DFT results

r2SCAN run on low-density non-crystalline InGaZnO₄ (mass density 5.53 g/cm³), H atom (neighbours Ga at 1.67 Å (which has 4 O), Ga at 1.97 Å (4 O); nearest O at 2.48 and 2.58 Å) at interstitial H (charge -1; as H on metal; nearest metals Ga at 1.7 Å, Ga at 2.0 Å, Zn at 2.9 Å, Ga at 2.9 Å and Ga at 3.4 Å) (remark: such values missed their lab check, which had only other elements; a learned potential made the glass; usually not the lowest form at this charge; includes a lasting rearrangement of the glass) finished: ²H quadrupolar coupling constant (C_Q) = 0.068 MHz, asymmetry parameter of the nuclear quadrupole interaction = 0.02
r2SCAN on HSE06 geometries run on quartz (SiO₂) (P3₂21), B_Si–P_Si pair, charge +1, spin 1/2, about C1 symmetry, nucleus: O with 1 B at 1.47 Å and 1 Si at 1.67 Å, with the most spin finished: eQV_zz/h at the ¹⁷O nucleus = 8.03 MHz, Voronoi spin population of the atom = 0.429 electrons